Computed values

- MgCdZr2Ni4In2 (Amm2): GGA-PBE (remark: doubtful: it includes the strain energy of another functional's geometry) mixing enthalpy with respect to Cmmm MgZrNi2In and Cmmm CdZrNi2In -1.266 meV/atom